Cr₂MoN₂Nb (P4mm), -1% biaxial strain in the (001) plane; SevenNet-l3i5 (machine-learned potential); strain energy: 2.762 meV/atom; half-trace of the in-plane stress tensor (compression negative): -3.932 GPa
WB (I41/amd), on the lattice of MnB; DFT (r2SCAN); mean density of states in a window of roughly ±0.2 eV centred on EF: 0.218 states/eV per atom; Voigt–Reuss–Hill shear modulus: 407.8 GPa; E_Hill: 1043 GPa; stiffness matrix element C11: 1119 GPa; stiffness matrix element C12: 593.0 GPa; stiffness matrix element C13: 559.5 GPa [experiment: unstrained WB (β, orthorhombic Bf CrB-type, Cmcm): Young's modulus 608 GPa]